Ca$_{2}$InZn$_{3}$ (space group Cm) | MACE-MPA-0 (machine-learned potential) | shear modulus (Hill average): 22.06 GPa | Young's modulus (Hill average): 56.18 GPa | Poisson's ratio (Hill average): 0.273 | longitudinal speed of sound in a polycrystal: 3.864 km/s | transverse speed of sound in a polycrystal: 2.158 km/s | elastic Debye temperature: 252.1 K
ordered SnSe$_{1.5}$Te$_{0.5}$ (space group Pmn2$_{1}$), two-dimensional (2D) nanosheet, 2-layer-thick film | BEEF-vdW (remark: doubtful) | electron affinity: 5.5 eV
sodium permanganate (space group P2$_{1}$/c), neutral $\mathrm{Va_{Na}}$, supercell size: 24 atoms | rSCAN | net spin moment of the cell: 1 μB | largest spin moment on one atom: 0.257 μB
HfInPd$_{2}$ (space group P4/mmm), neutral $\mathrm{Va_{Hf}}$, vs. pure elements, 32 atoms/cell | r2SCAN+D3(BJ)-ATM+SOC (remark: doubtful: it includes the strain energy of another functional's geometry) | formation energy: 2.8 eV
ordered BaZr$_{0.5}$Ti$_{0.5}$O$_{3}$ (space group Fm$\bar{3}$m), vanadium-for-titanium substitution, 1 out of 4 | r2SCAN+rVV10 (remark: doubtful: the run may have ended in a false, metastable or unconverged electronic or spin state) | substitution energy: 2.6 eV
AgAlCu$_{2}$ (space group Pm), $\mathrm{Au_{Ag}}$ (next to 2 Ag, 5 Al and 5 Cu), 25% Au doping | rSCAN | density of states within about 0.4 eV of the Fermi level: 0.255 states/eV per atom
AgAu$_{2}$Pd$_{9}$ (space group P4/mmm), neutral $\mathrm{N_{i}}$, supercell size: 24 atoms | HSE | density of states within about 0.4 eV of the Fermi level: 0.664 states/eV per atom
CdMgS$_{6}$Zn$_{4}$ (space group R3), $\mathrm{Hg_{Cd}}$, 1 out of 4 | DFT-LDA | theoretical widest gap near the Fermi level: 1.776 eV | theoretical gap between filled and empty levels: 1.776 eV
Pt3Au (space group C2/m), Ag substituting for Au, 1 in 9 | GGA-PBEsol | substitution energy: -0.2 eV
AlCsSe$_{2}$ (space group C2/c) | MACE-MPA-0 (machine-learned potential) | formation energy: -1.2 eV per atom
Cs2KInCl6 (space group Fm-3m), Pb substituting for In, 1 in 4 | r²SCAN | lattice constant a: 11.06 Å | mean distance from the doped site to its 6 nearest neighbours: 2.658 Å | change in volume per atom: 2.317 %
scandium tantalate (space group P2$_{1}$), (001) facet, t$_{film}$ = 15.4 Å | r²SCAN | electron affinity: 0.9 eV
BaC$_{2}$Mn$_{2}$ (space group I4/mmm) | SevenNet-0 (machine-learned potential) | volume: 15 Å³ per atom
PbSSeSn (space group Cm), (010) facet, t$_{film}$ = 12.6 Å | GGA-PBEsol | surface energy: 0.3 J/m²
chromium diarsenide (space group Pnn2) | DFT-LDA | largest spin moment on one atom: 2.722 μB
Ta$_{3}$W$_{4}$ (space group I4/mmm), (001) facet, t$_{film}$ = 11.3 Å | GGA-PBEsol | surface energy: 3.6 J/m²
Ca$_{2}$IKO$_{6}$ (space group R3), $\mathrm{Ba_{K}}$, 1 out of 4 | r²SCAN | lattice constant a: 5.825 Å | lattice constant c: 15.51 Å | mean distance from the doped site to its 3 nearest neighbours: 2.512 Å | change in volume per atom: 1.898 %
Au$_{8}$V (space group I4/mmm), (110) facet, t$_{film}$ = 18.5 Å | GGA-PBEsol (remark: not the ground state) | magnetic moment: 0.3 μB per atom
Pb3O4 (space group P42/mbc), Mn substituting for Pb (3-fold site), 1 in 12 | r²SCAN | substitution energy: -0.4 eV
Al$_{7}$Ti (space group C2/m), $\mathrm{Nb_{Ti}}$, 1 out of 9 | GGA-PBEsol | lattice constant a: 4.984 Å | lattice constant b: 2.874 Å | lattice constant c: 18.26 Å | mean distance from the doped site to its 12 nearest neighbours: 2.838 Å | change in volume per atom: 0.136 %
Mn$_{3}$Se$_{4}$Te$_{2}$ (space group P3m1) | rMS-RPBEl | density of states within about 0.4 eV of the Fermi level: 0.353 states/eV per atom | spin polarisation near the Fermi level: 68.14 % | largest spin moment on one atom: 3.441 μB
Mo$_{2}$Ta$_{5}$ (space group C2/m), (001) facet, t$_{film}$ = 7.2 Å | PBEsol+DMFT | theoretical band gap: 0.0 eV
ordered W$_{0.75}$Mo$_{0.25}$S$_{1.75}$Se$_{0.25}$ (space group Pm), neutral $\mathrm{W_{i}}$, supercell size: 24 atoms | r2SCAN+rVV10 (remark: doubtful: the moment doesn't fit the electron count, so bands are partly filled on this k-mesh) | net spin moment of the cell: 0.761 μB | largest spin moment on one atom: 0.175 μB
Ca$_{2}$I$_{6}$Mn, neutral $\mathrm{Va_{I}}$ in a sheet, supercell size: 36 atoms | r2SCAN+rVV10 | ionization energy: 3.2 eV